According to PBEsol on HSE06 geometries, the magnesium–hydrogen complex (Mg_Hf–H_i) in ferroelectric orthorhombic hafnium(IV) oxide (charge 0, spin 1/2, about C1 symmetry, nucleus: O with 2 Hf at 2.00 to 2.09 Å and 1 Mg at 2.13 Å, 2.64 Å from the atom with the most spin) (remark: this charge is never the stable one; the electron may be partly the host's own) has a ¹⁷O A_iso of -8.12 MHz, an axial component of the ¹⁷O hyperfine tensor, (A∥ − A_iso)/2 of -17.7 MHz, an e²qQ/h for ¹⁷O of -0.12 MHz and a ∫(ρ↑ − ρ↓) dV over the atom's Voronoi cell of 0.114 electrons.